Calculated properties

amorphous ternary oxide containing indium and zinc in a mole ratio of 1 to 2, Zn atom (bonded to 4 O; to 3 O without the defect; 3.73 Å from the defect) at an O vacancy holding two H (charge 0; as two H on metals; the missing O was bonded to 2 In and 1 Zn; nearest metals Zn at 1.8 Å, In at 1.9 Å, In at 2.4 Å, In at 3.1 Å and Zn at 3.6 Å) / r2SCAN (remark: such values missed their lab check; a learned potential made the glass) / electric quadrupole interaction constant C_Q(⁶⁷Zn): 44.6 MHz / quadrupole asymmetry parameter η: 0.12
reaction [La(C<sub>6</sub>H<sub>5</sub>O<sub>2</sub>)(H<sub>2</sub>O)<sub>7</sub>]²⁺ ⇌ [La(C<sub>6</sub>H<sub>4</sub>O<sub>2</sub>)(H<sub>2</sub>O)<sub>6</sub>]⁺ + H<sub>2</sub>O + H⁺ in aqueous solution, ligand, in any protonation state: catecholate / PBE0-D3(BJ)/SMD//B3LYP-D4 with 12 explicit outer waters (remark: the same calculation in ωB97M-V/SMD missed its lab check; the method's mean absolute error on like measurements is 2.2 log units) / ionisation constant pKa at 25 °C: 2.3
the reaction Co(iPr-amd)2* + H* → Co(iPr-amd)* + HiPr-amd* on Co/Si-terminated CoSi2(110), HiPr-amd: N,N'-diisopropylacetamidine, iPr-amd: N,N'-diisopropylacetamidinate / rev-vdW-DF2 (remark: the saddle is only one stage's, and another may be higher; the barrier may be far too high, as the path may not begin at the reactant's lowest pose; DFT didn't follow the whole path) / breaking Co-N bond distance at the TS: 1.96 Å / TS N···H distance (bond formation): 1.52 Å / rigid-slab imaginary frequency at the first-order saddle point, given as a positive number: 1171 cm^-1 / q<sub>Bader</sub>(ads) at the TS: -0.51 e / change in forward activation energy on including zero-point energy: -0.07 eV
amorphous ternary oxide containing gallium and zinc in a mole ratio of 1 to 2, Zn atom (with a share of the trapped electrons; neighbours O at 1.95, 2.00 and 2.07 Å; nearest metal Ga at 2.41 Å; 4.01 Å from the defect) at interstitial H (charge -1; as a hydroxyl; nearest metals Zn at 2.2 Å, Zn at 2.4 Å, Zn at 2.4 Å, Zn at 2.5 Å and Zn at 2.6 Å) / r2SCAN (remark: a learned potential made the glass; metals trap two of the electrons, and in HSE06 such forms are almost never as stable as charge +1; includes a lasting rearrangement of the glass) / increase in s-electron count within the atomic sphere relative to the same atom without the defect: 0.11
amorphous ternary oxide containing gallium and zinc in a mole ratio of 2 to 1, Ga atom (neighbours O at 1.78, 1.87, 1.87 and 1.94 Å; nearest metal Zn at 2.83 Å; 1.91 Å from the defect) at an O vacancy (charge +2; the missing O was bonded to 3 Ga; nearest metals Ga at 1.7 Å, Ga at 1.9 Å, Ga at 2.5 Å, Ga at 3.3 Å and Zn at 3.3 Å) / r2SCAN (remark: such values missed their lab check; a learned potential made the glass; includes a lasting rearrangement of the glass) / C_Q(⁷¹Ga): 13.3 MHz / quadrupole asymmetry parameter η: 0.72
reaction Ti(CH3)2Cp2(g) + 5 Al(CH3)3(g) + 17/2 H2(g) → Al3Ti(s) + 2 AlCp(g) + 17 CH4(g) / ωB97M-V with measured sublimation enthalpies and rev-vdW-DF2's formation energy of the solid (remark: this method missed its lab check) / ΔH<sub>rxn</sub>(298 K): -8.60 eV
OH-terminated amorphous SiO<sub>2</sub> (4.1 OH nm⁻²), band of the rock of CH3 bonded to N (the lower in wavenumber of 2 such; 3 modes per cell) at the reacting site after the step O-H* + Hf(NEtMe)4 → O-Hf(NEtMe)3* + HNEtMe, lateral cell size 1.5 nm² / r²SCAN+rVV10 (remark: such values missed their lab check in r2SCAN+rVV10; one small patch, and a learned potential made the glass; the product may have lower forms) / intensity-weighted band centre (harmonic): 1111 cm^-1 / harmonic frequency of the deuterated isotopologue (D replacing H): 862 cm^-1
amorphous In-Ga oxide (In:Ga = 1:5), O atom (of a hydroxyl; neighbours Ga at 1.88 Å (which has 4 O), Ga at 1.89 Å (5 O); H at 1.043 Å; 1.04 Å from the defect) at interstitial H (charge +1; as a hydroxyl; nearest metals Ga at 2.3 Å, Ga at 2.6 Å, Ga at 2.8 Å, Ga at 2.8 Å and Ga at 2.8 Å), 1 eV broadening, energy scale calibrated to ZnO's measured peak / r²SCAN with half a core hole (remark: such values missed their lab check; a learned potential made the glass) / O K-edge onset energy (σ = 0.25 Mb): 534.29 eV / centroid energy of the O K-edge absorption spectrum between 528 and 548 eV: 540.58 eV / position of the 1st of 2 absorption peaks at the O K edge: 536.3 eV / hν at the 2nd of 2 O K-edge absorption maxima: 543.0 eV
Mo (#229), ordered alloy with In substituting for 1 of 16 Mo atoms, neutral Mo<sub>15</sub>In supercell, space group Pm-3m, uniaxial tension along [100], transverse stresses relaxed / PBEsol / true stress at 12.5% tensile strain: 22.4 GPa / true stress at 15% tensile strain: 21.6 GPa
non-crystalline Al<sub>2</sub>O<sub>3</sub> with 7.2 F atoms per square nanometre, ligand transfer F* + SiCl3(CH3) → Cl* + SiFCl2(CH3), which hands Cl to a top Al atom (originally bonded to 2 O and 2 F), lateral cell area of 1.11 nm² / rev-vdW-DF2//r²SCAN+rVV10 (remark: r2SCAN+rVV10 missed its lab check on barriers; a more strongly bound state lies off this path; one patch of a glass that a learned potential made; the barrier may be largely the molecule's release from another site; the surface is metastable, as it has a lower form) / E<sub>a</sub>,overall (largest rise from any state to a later one, incl. desorption): 0.68 eV
amorphous indium gallium zinc oxide with an atomic ratio of In:Ga:Zn = 1:4:1, Zn atom (bonded to 5 O; 3.24 Å from the defect) at interstitial H (charge -1; as a hydroxyl; nearest metals Ga at 2.4 Å, Zn at 2.5 Å, Ga at 2.8 Å, In at 2.8 Å and Zn at 3.0 Å) / r2SCAN (remark: not checked against measurements; a learned potential made the glass; metals trap two of the electrons, and in HSE06 such forms are almost never as stable as charge +1; without the cell's charged background, about 0.2 eV higher per unit of positive charge; with the core hole its sign may differ) / initial-state Zn 1s binding energy relative to the average for zinc in the defect-free film: 0.17 eV / initial-state contribution to the Zn 1s binding energy shift, referenced to the same atom with no defect present: 0.12 eV
bare GaAs(110) facet, reaction ZnEt2 → ZnEt* + Et* (dissociative adsorption), 1.35 nm² slab cell / HSE06-D3(BJ)//r²SCAN+rVV10 (remark: not checked against measurements) / adsorption energy before reaction, E(adsorbed) − E(separated): -1.12 eV / energy of reaction, from isolated reactants to product: -1.81 eV
Ge(110):H (one H per top Ge atom) after 6.6 nm⁻² of the H is displaced by Cl, reaction H(surface) + HCl(g) → Cl(surface) + H2(g), lateral cell area of 1.36 nm² / HSE06//r²SCAN+rVV10 (remark: r2SCAN+rVV10 missed its lab check on metals) / average reaction energy from zero to this coverage: -0.34 eV / mean reaction energy between 4.4 nm⁻² and this coverage: -0.10 eV
InP, N<sub>i</sub> center, charge state q = 0, spin S = 1/2 / r²SCAN + T-matrix and Boltzmann transport (remark: this method missed its lab check; leaves out scattering by the defect's spin or reorientation; rough, as an atom is too loosely held to be harmonic) / number density of defects degrading the 300 K lattice thermal conductivity by 10%: 2e+18 per cm³ / number density of defects degrading the 300 K lattice thermal conductivity by 50%: 4.1e+19 per cm³
ZnSnO<sub>3</sub> glass, reaction Sn-O + H2O → Sn-OH + H-O of one molecule with one Sn-O bond, 2.02 Å reactive Sn–O bond, one picked for a low TS, attacked Sn: 5 O neighbours, leaving-group O: 1 Zn and 2 Sn neighbours at 117° and 141° to the bond, product state / r²SCAN+rVV10 (remark: a learned potential made the glass; other bonds change too) / net charge on the attacked Sn by Bader partitioning: 2.54 e / net atomic charge of the leaving O from Bader analysis: -1.30 e / AIM charge on the oxygen atom from the reactant molecule: -1.33 e / atoms-in-molecules (AIM) net charge of the transferred hydrogen: 0.62 e
reaction Al(C2H5)(EtCp)* → Al(C2H5)* + (EtCp)* on Al/Ir-terminated IrAl(110) / harmonic transition-state theory on RPBE//rev-vdW-DF2 (remark: an adsorbate's ring lies on the surface, and has nearly left its metal) / log₁₀ of the forward rate constant k<sub>f</sub> (s⁻¹) at 200 °C: 10.1 / log₁₀ of the forward rate constant k<sub>f</sub> (s⁻¹) at 300 °C: 10.8 / log₁₀ of the forward rate constant k<sub>f</sub> (s⁻¹) at 400 °C: 11.2
the aqueous cleavage of the Si-O bond of Si-OH at a corner of the cube Si8O12, whose other corners bear H (a cluster model of SiO2) by water, 3 further explicit waters, in pure water, associative path / r²SCAN-D4/SMD//B3LYP-D4 (remark: this method missed its lab check) / G(product complex) − G(separated reactants) at 25 °C: 12.4 kJ mol⁻¹
InGaZnO<sub>4</sub> (#10), Va<sub>In</sub>-Sn<sub>Ga</sub> pair, cation-ordered structure, In site coordinated by 6 O, average distance 2.19 Å, total magnetic moment 2 μB for q = 0 and 1 μB for q = -1 / r2SCAN (remark: one charge is never the lowest (negative U); the same atoms are lower as another defect; from an extrapolated curve; such barriers missed their lab check, and real ones can be far lower) / classical electron-capture energy barrier from the crossing of the configuration-coordinate curves, initial charge 0: 0.78 eV / Marcus activation energy for electron capture by the defect in charge state 0: 0.94 eV / classical hole trapping barrier from configuration-coordinate potential energy curves, defect charge -1 before capture: 0.01 eV / Marcus barrier for valence-band hole capture by the -1 charge state: 0.02 eV
diffusive transport of nitrogen in the bulk of iridium / PBEsol (remark: the same calculation in r2SCAN missed its lab check) / diffusion activation energy Q, including any defect formation: 2.11 eV
a Ga dangling bond (backed by three N) near the interface of SiO2 on the polar faces of Al0.25Ga0.75N, 0.6 Å into the Al0.25Ga0.75N from interface 1, the metal face, (0001), of Al0.25Ga0.75N against SiO2, total charge 0, reaction: among the atoms of Ga• + H2O, a step that breaks Ga-O and O-H and forms Al-O, Ga-H, Ga-O and Ga-O / r²SCAN+rVV10 (remark: one path at one site in one model; a more direct path may be much lower; may include a change elsewhere in the stack; the products have a lower arrangement; not checked against measurements) / reverse energy barrier: 0.04 eV
HfC (#225), nickel diffusion via vacancies, substituting for Hf, as a complex with a vacant Hf site / r2SCAN / Bader charge of Ni in the lowest-energy configuration: 0.33 e / magnetic moment of Ni in the lowest-energy state: 0 Bohr magnetons / defect relaxation volume in the ground state: -7.8 Å^3 / minimum Ni-C distance in the ground state: 2.07 Å
OsAl (#221), Mn<sub>Al</sub> center / PBEsol on r²SCAN geometries (remark: not checked against measurements) / dissolution energy of Mn with elemental bulk Mn and Al as reference states: 0.64 eV
boundary diffusion of Te in fcc Rh along the Σ11 (113)[1-10] symmetric tilt boundary / RPBE (remark: the same calculation in r2SCAN missed its lab check) / E(substitutional Te) − E(most stable Te state there): 0.00 eV / excess energy of the Te_Rh–V_Rh defect complex over the most favorable Te state there: 0.86 eV
amorphous indium gallium zinc oxide with an atomic ratio of In:Ga:Zn = 2:1:3, O atom (bonded to 3 In and 1 Ga; 2.84 Å from the defect) at an O vacancy holding two H (charge 0; as two H on metals; the missing O was bonded to 1 Ga and 3 Zn; nearest metals Zn at 1.9 Å, Zn at 2.0 Å, Zn at 2.5 Å, Ga at 3.2 Å and Zn at 3.3 Å) / LAK on r²SCAN geometries (remark: such values missed their lab check; a learned potential made the glass; the sign means little, as η is near 1) / ¹⁷O QCC (C_Q): -3.09 MHz